Calculated properties

According to r2SCAN+rVV10, monoclinic Ba₄RhI₂Cl (P2/m) has a plasma frequency of 2.30 eV, a rms Fermi velocity of 3.59 ×10⁵ m/s, a resistivity times mean free path of 34.9 ×10⁻¹⁶ Ω m², a lowest plasma frequency of 1.07 eV, a highest plasma frequency of 3.49 eV and a resistivity times mean free path along best axis of 15.9 ×10⁻¹⁶ Ω m². At the r2SCAN level, orthorhombic Ca₂Au₃Ga₅ (Cmc2₁) shows a theoretical band gap with spin-orbit coupling of 0.00 eV. At the r2SCAN level, orthorhombic SrIrIn (Pnma) shows a states at Fermi level with spin-orbit coupling of 0.47 per eV per atom. According to r2SCAN, NiRuZnGe (Pmmm) has a volume of 12.7 Å³ per atom. According to r2SCAN, triclinic Na₆Cu₉(PO₄)₈ (P1̄) has a gap slope with pressure of -10.0 meV/GPa, a theoretical gap slope with log volume of 0.64 eV, a log moment slope with log volume of -0.01 and a hydrostatic bulk modulus of 64.0 GPa. According to r2SCAN+rVV10, sanguite (KCuCl3) (P21/c) has a distance to the next valence band of its spin of 0.00 eV. According to r2SCAN+rVV10, C12H10ClNO2Ru (P-1) has a bulk over shear modulus of 2.35, a longitudinal sound speed of 3.42 km/s, a transverse sound speed of 1.78 km/s, a mean sound speed of 1.99 km/s, a Debye temperature of 276 K and a minimum lattice thermal conductivity of 0.84 W/(m K). According to r2SCAN, trigonal CdMnS₂ (P3m1) has a mean Bader charge (Cd) of 0.93 e, a mean Bader charge (Mn) of 1.24 e and a mean Bader charge (S) of -1.09 e.